Ni at the Σ3 (111)[1-10] symmetric tilt grain boundary in bcc W (interstitial, 5.75 solute atoms per nm²) was studied in r2SCAN, where its shortest Ni-W distance equals 2.33 Å, its Bader charge of the Ni solute equals -0.69 e and its expansion normal to the boundary, relative to the clean one equals 0.49 Å.